Computed values

Crystal, Symmetry, System, Method, Remark, Result
HfZrIr, Fmmm, (111) surface, r2SCAN meta-GGA, "on (111), with the saddle 0.94 eV below the gas", energy barrier for dissociating gaseous H₂O on the surface (r²SCAN) 0.00 eV
CsCl-type RhIn, -, (210) slab, r2SCAN meta-GGA, "on (210), nearest to Rh", energy barrier for dissociating gaseous H₂O on the surface (r²SCAN) 0.30 eV; DFT-r2SCAN reaction barrier for H₂O dissociation from the adsorbed molecular precursor 0.76 eV; DFT-r2SCAN transition-state energy for bond cleavage in H₂O 0.3 eV
hafnium germanide (Hf₂Ge), I4/mcm, (112) slab, r2SCAN meta-GGA, "on (112), with the saddle 0.99 eV below the gas", energy barrier for dissociating gaseous H₂O on the surface (r²SCAN) 0.00 eV
Gd₃Mg₃In₂Pb intermetallic, P6̄2m, (112̄1) slab, r2SCAN meta-GGA, "on the MgPb side of (11−21), with the saddle 0.58 eV below the gas", energy barrier for dissociating gaseous H₂O on the surface (r²SCAN) 0.00 eV
MgZr₃Zn₄ intermetallic, I4/mmm, (100) slab, r2SCAN meta-GGA, "on (100), with the saddle 0.49 eV below the gas", energy barrier for dissociating gaseous H₂O on the surface (r²SCAN) 0.00 eV
La₂Ir₃Sn₅ intermetallic, Ibam, (010) slab, r2SCAN meta-GGA, "on (010), with the saddle 0.31 eV below the gas", energy barrier for dissociating gaseous H₂O on the surface (r²SCAN) 0.00 eV
CaCu₂Zn₃ intermetallic, P6/mmm, (0001) slab, r2SCAN meta-GGA, "on the CaCu2 side of (0001), with the saddle 0.14 eV below the gas", energy barrier for dissociating gaseous H₂O on the surface (r²SCAN) 0.00 eV
Li₅In₄ intermetallic, P3̄m1, (0001) slab, r2SCAN meta-GGA, "on (0001), with the saddle 0.24 eV below the gas", energy barrier for dissociating gaseous H₂O on the surface (r²SCAN) 0.00 eV
ZrMnIr, Imma, (001) surface, r2SCAN meta-GGA, "on the Zr side of (001), with the saddle 0.94 eV below the gas", energy barrier for dissociating gaseous H₂O on the surface (r²SCAN) 0.00 eV
Nb₃Mo intermetallic, Fm3̄m, (110) slab, r2SCAN meta-GGA, "on (110), with the saddle 0.46 eV below the gas", energy barrier for dissociating gaseous H₂O on the surface (r²SCAN) 0.00 eV
terbium copper germanide (Tb₃Cu₂Ge₄), C2/m, (310) slab, r2SCAN meta-GGA, "on (310), with the saddle 0.68 eV below the gas", energy barrier for dissociating gaseous H₂O on the surface (r²SCAN) 0.00 eV
tungsten boride (W₃B₂), P4/mbm, (201) slab, r2SCAN meta-GGA, "on (201), with the saddle 0.25 eV below the gas", energy barrier for dissociating gaseous H₂O on the surface (r²SCAN) 0.00 eV
niobium cobalt boride (NbCo₂B₄), Immm, (112) slab, r2SCAN meta-GGA, "on (112), with the saddle 0.07 eV below the gas", energy barrier for dissociating gaseous H₂O on the surface (r²SCAN) 0.00 eV
Hf2TaC3, P-3m1, (10-12) surface, r2SCAN meta-GGA, "on (10−12), with the saddle 0.45 eV below the gas", energy barrier for dissociating gaseous H₂O on the surface (r²SCAN) 0.00 eV
UNi₄Pt intermetallic, F4̄3m, (111) slab, r2SCAN meta-GGA, "on the Pt side of (111), with the saddle 0.36 eV below the gas", energy barrier for dissociating gaseous H₂O on the surface (r²SCAN) 0.00 eV
zirconium titanium carbide (Zr₂Ti₂C₃), C2/m, (001) slab, r2SCAN meta-GGA, "on (001), with the saddle 1.09 eV below the gas", energy barrier for dissociating gaseous H₂O on the surface (r²SCAN) 0.00 eV
C40 VSi2, P6422, (11-21) surface, r2SCAN meta-GGA, "on (11−21), with the saddle 0.08 eV below the gas", energy barrier for dissociating gaseous H₂O on the surface (r²SCAN) 0.00 eV